Simulation summary

With DD-PBE0 on HSE06 geometries, we obtain for the vacancy-Sc pair (Va_O–Sc_Zr) in monoclinic zirconia (charge +2, spin 1/2, on the O site with 3 Zr at a mean 2.09 Å, about C1 symmetry, nucleus: Zr with 6 O at 2.03 to 2.26 Å, 3.61 Å from the atom with the most spin) (remark: the sign means little, as η is near 1) a quadrupolar coupling constant of ⁹¹Zr of 45.7 MHz.